Formula & Symmetry & Case & Method & Remark & Loss of lattice thermal conductivity (LTC) at 300 K [%] & 1/κ_defective − 1/κ_pristine at 300 K [m K/kW] \\
\hline
3C-SiC & F-43m & Mg on C's site, neutral, Mg relaxed off the site, like an interstitial beside a vacancy, 1e20 defects/cm³ & r2SCAN + T-matrix and Boltzmann transport & this method missed its lab check; may not be converged in the phonon mesh & 63 & 3.4 \\